Simulation summary

At the HSE06 level, FrCo(SO4)2 (P-1, triclinic) shows a calculated band gap of 2.7 eV.
According to r2SCAN+rVV10 shifted to the HSE06 gap, C10H10N2S6Zn (C2/c, monoclinic) has a photon energy at which the direct absorption coefficient reaches 1 μm⁻¹ of 3.35 eV, a calculated optical absorption onset relative to Eg of 0.06 eV, a photon energy at which the direct absorption coefficient reaches 10 μm⁻¹ of 3.75 eV, a direct optical absorption coefficient α at λ = 589 nm of 0.00 per μm and an ideal solar cell efficiency η (thickness L = 0.5 μm, direct absorption) of 1.9 %.
At the r²SCAN level, CaP6N12H4 (Cmce, orthorhombic) shows an average QTAIM atomic volume of Ca of 12.5 Å3, an average QTAIM atomic volume of P of 3.4 Å3, an average QTAIM atomic volume of N of 16.0 Å3 and an average QTAIM atomic volume of H of 3.0 Å3.
According to r2SCAN+rVV10, CsPbTmBr6 (P312, trigonal) has a heat of formation of -1.7 eV per atom.